Relaxed structures from a DFT study of the gas-phase protolysis Hf(OH)3F + H2O → Hf(OH)4 + HF

They can include metastable forms and fragments. Learned potentials proposed many of the starting structures.

The reactants' complex (1 F, 5 H, 1 Hf and 4 O atoms, singlet), relaxed in ωB97X-D3(BJ):
11
pbc="F F F"
Hf 0.256 0.159 0.43
F 2.142 0.22 0.857
O -0.549 -1.66 0.308
H -1.096 -2.123 0.944
O -0.366 1.443 -0.962
H -0.841 2.269 -0.853
O -0.562 0.864 2.026
H -0.865 1.222 2.856
O 0.943 -0.733 -1.659
H 0.425 -1.553 -1.681
H 0.512 -0.109 -2.266
